Simulation summary

[r2SCAN] In-Zn-O in the amorphous phase (In:Zn at. ratio 1:1), O atom (bonded to 1 In and 2 Zn; 2.87 Å from the defect) at interstitial H (charge +1; as a hydroxyl; nearest metals In at 2.4 Å, Zn at 2.4 Å, In at 2.7 Å, Zn at 2.7 Å and In at 2.7 Å) (remark: such values missed their lab check; a learned potential made the glass; the sign means little, as η is near 1): C_Q(¹⁷O) = 3.80 MHz, quadrupole asymmetry parameter η = 0.98
[LAK on r2SCAN geometries] Ga-Zn-O in the amorphous phase (Ga:Zn at. ratio 2:1), O atom (bonded to 2 Ga and 1 Zn; 3.85 Å from the defect) at interstitial H (charge +1; as a hydroxyl; nearest metals Ga at 2.3 Å, Zn at 2.4 Å, Ga at 2.5 Å, Ga at 2.5 Å and Zn at 2.6 Å) (remark: such values missed their lab check; a learned potential made the glass): C_Q(¹⁷O) = 5.45 MHz
[LAK on r2SCAN geometries] In-Zn-O in the amorphous phase (In:Zn at. ratio 2:1), O atom (bonded to 3 In and 1 Zn; 2.97 Å from the defect) at interstitial H (charge -1; as a hydroxyl; nearest metals Zn at 2.5 Å, Zn at 2.6 Å, In at 2.7 Å, In at 2.8 Å and In at 2.9 Å) (remark: such values missed their lab check; a learned potential made the glass; metals trap two of the electrons, and in HSE06 such forms are almost never as stable as charge +1; includes a lasting rearrangement of the glass; the sign means little, as η is near 1): C_Q(¹⁷O) = -1.42 MHz
[r2SCAN] amorphous In-Ga oxide (In:Ga = 2:1), O atom (bonded to 3 In and 1 Ga; 3.30 Å from the defect) at an O vacancy holding two H (charge +2; as one H on metal and a hydroxyl; the missing O was bonded to 2 In and 2 Ga; nearest metals Ga at 1.9 Å, In at 2.2 Å, In at 2.3 Å, Ga at 3.3 Å and Ga at 3.5 Å) (remark: such values missed their lab check; a learned potential made the glass): C_Q(¹⁷O) = 2.81 MHz, quadrupole asymmetry parameter η = 0.88